According to PBE+D3(BJ), a 2D form of BVCGe (R3m, No. 160) (thickness of 4 layers) has a density of states within about 0.2 eV of the Fermi level of 0.525 states/eV per atom. According to MACE-MPA-0 (machine-learned potential), Si2CSn (Pmn2_1, No. 31) has an energy of formation of 0.4 eV per atom. At the PW91 level, As incorporated on the C sublattice (AsC) (site 5 of 7) in Si8C7Ge (Pm, No. 6) (14.3% As substitution) shows a density of states within about 0.4 eV of the Fermi level of 0.103 states/eV per atom. At the DFT (PBE) level, the (10-10) surface of MoN (P63/mmc) (7.4 Å film) shows a density of states within about 0.2 eV of the Fermi level of 0.618 states/eV per atom.